Calculated properties

HISS run on an O vacancy with added NH near the interface of amorphous SiO2 on amorphous InGaZnO4, 5.6 Å into the amorphous SiO2 from interface 1 (remark: one site in one model; shallow levels aren't counted) finished: stable charge state q at EF = EV (amorphous InGaZnO4) = 2 e, equilibrium charge state at EF = EC in a-InGaZnO4 = 0.00 e